Computed values

## orthorhombic CaNb2O4(100)/cubic BaSnO3(100)
r2SCAN+rVV10 results
ideal work of separation: 2.07 J m-2
smallest cross-interface atomic separation: 2.05 Å
interfacial dipole: -0.593 eV